At the r2SCAN+SOC level, the (101) surface of Tl2SeI4 [I4/mmm] (11.7 Å film) shows an EA of 3.88 eV.
According to r2SCAN meta-GGA, BaCdS$_2$(001) [Pnma] (slab thickness = 13.8 Å) has an EA of 3.57 eV.